Calculated properties

[GGA-PBE] ZrSi₂O₆ in C222, orthorhombic, ε_[100] = -2%, uniaxial: cell volume per atom = 17.3 Å³ per atom
[DFT-LDA] NaAg₂NbS₄ in I4̄2m, tetragonal: E_f = -0.70 eV/atom
[GGA-PBEsol] Li₃Pt in Fm3̄m, cubic: E_f = -0.36 eV/atom
[SevenNet-l3i5 (machine-learned potential)] ScInAl₂O₆ in R3, rhombohedral: lowest zone-center optical phonon frequency (negative if imaginary) = 167.5 cm^-1
[GGA-PBE] Ru₂CoNiAl₄ in R3̄m, rhombohedral, ε_[0001] = +2.4%, uniaxial: density of states N(E) averaged over approximately E_F ± 0.2 eV = 0.222 states/eV per atom, strain energy per atom = 6.301 meV atom⁻¹, uniaxial stress (tension positive) = 6.512 GPa
[GGA-PBE] BiFeO₃ in R3m, rhombohedral: E_f = -1.21 eV/atom
[Stillinger-Weber (force field)] CdZnSSe in P3m1, -2.25% biaxial strain in the (0001) plane: cell volume per atom = 22.9 Å³ per atom
[TPSS] In3TeSeS in Cm, at 3 GPa: electron band mass = 0.12 m₀
[GGA-PBE] Ca₃Mg in Fm3̄m, cubic: lattice parameter a = 8.313 Å, density = 1.671 g/cm3, mean nearest-neighbour (NN) spacing = 3.600 Å
[SevenNet-0 (machine-learned potential)] Sn3GeSi2N8 in Pm, -1% uniaxial strain along [001]: strain energy per atom = 0.516 meV atom⁻¹, uniaxial stress (tension positive) = -1.172 GPa
[GGA-PBEsol] InGaAlP₃ in P3m1, trigonal: cell volume per atom = 21.9 Å³ per atom
[AM05] B₆AsSb₅ in P3m1, trigonal: calculated E_gap = 0.65 eV
[GGA-PBEsol] ZrHfN2 in P-6m2: density of states N(E) averaged over approximately E_F ± 0.2 eV = 0.258 states/eV per atom
[MACE-MPA-0 (machine-learned potential)] W₂MoGeSi₅ in Cm, monoclinic, +1% (100) biaxial strain: cell volume per atom = 14.0 Å³ per atom
[MACE-MPA-0 (machine-learned potential)] Ni6InAs in P4/mmm, -1% biaxial strain in the (001) plane: strain energy per atom = 1.670 meV atom⁻¹, average in-plane stress (tensile positive) = -2.205 GPa
[GGA-PBE] InAl₂GaO₆ in R3, rhombohedral, +3% (0001) biaxial strain: calculated E_gap = 2.45 eV
[SevenNet-l3i5 (machine-learned potential)] CaF2-type NiSi₂, [001]–[110] shear strain: +2.25%: strain energy per atom = 0.491 meV atom⁻¹, tangential stress = 0.524 GPa
[HSE] AsNbSe₄, two-dimensional (2D) nanosheet: calculated E_gap = 0.00 eV
[GGA-PBEsol] Lu₂CoAl₈ in P4/mmm, tetragonal, pressurized to 12 GPa: cell volume per atom = 15.4 Å³ per atom
[PET-MAD-S 1.6 (machine-learned potential)] Y₂ScInN₄ in C2/m, monoclinic, -1% (100) biaxial strain: strain energy per atom = 3.220 meV atom⁻¹, average in-plane stress (tensile positive) = -3.945 GPa
[GGA-PBEsol] SnTiS₂Se₂, two-dimensional (2D) nanosheet, constrained to the SnGeS₂Se₂ lattice: density of states N(E) averaged over approximately E_F ± 0.2 eV = 0.266 states/eV per atom
[HSEsol] BaBrI, two-dimensional (2D) nanosheet (remark: doubtful): CBM depth below vacuum = 2.40 eV
[r²SCAN] GeTiO₄ in P312, trigonal, -0.5% (0001) biaxial strain: calculated lowest direct band-gap energy E_dir = 4.588 eV
[rSCAN] LaSi₂ in P4₁32, cubic: density of states N(E) averaged over approximately E_F ± 0.4 eV = 0.669 states/eV per atom
[GGA-PBE] Cd₃Mg₃SSe₅ in P3m1, trigonal: G_Hill = 15.54 GPa, VRH-averaged elastic modulus E = 41.91 GPa, elastic tensor component C11 = 68.21 GPa, elastic tensor component C12 = 38.05 GPa, elastic tensor component C13 = 32.02 GPa
[GGA-PBEsol] IrPtSi₂ in Pmn2₁, orthorhombic: density of states N(E) averaged over approximately E_F ± 0.2 eV = 0.131 states/eV per atom
[EAM (force field)] CoAgCu2 in Pmm2, -0.8% uniaxial strain along [001]: strain energy per atom = 0.205 meV atom⁻¹, uniaxial stress (tension positive) = -0.640 GPa
[GGA-PBEsol] Al₃GaSb₂As₂ in Cmm2, orthorhombic, +1.2% (001) biaxial strain: lattice parameter a = 8.463 Å, unit-cell parameter b = 8.465 Å, cell parameter along the c axis = 5.853 Å, density = 4.309 g/cm3, mean nearest-neighbour (NN) spacing = 2.539 Å, shortest Sb–X distance (X in the first shell) = 2.625 Å
[WC] Zn₅Ga in P6̄m2, hexagonal, ε_[11̄00] = -4.5%, uniaxial (remark: doubtful: the k-mesh, or the interpolation on it, may be too coarse): density of states N(E) averaged over approximately E_F ± 0.2 eV = 0.251 states/eV per atom
[SevenNet-l3i5 (machine-learned potential)] CoZn2O3 in Cm: cell volume per atom = 12.4 Å³ per atom
[PET-OMat-S (machine-learned potential)] Zn₄SnSe₄Te in R3m, rhombohedral (remark: without LO-TO splitting): top zone-centre optical mode = 243 cm^-1
[rev-vdW-DF2] Mg₂CuGeO₄ in Cm, monoclinic, ε_[001] = -0.75%, uniaxial: first-shell Mg bond distance (max.) = 2.160 Å, ⟨ε_⊥⟩ = 0.163 %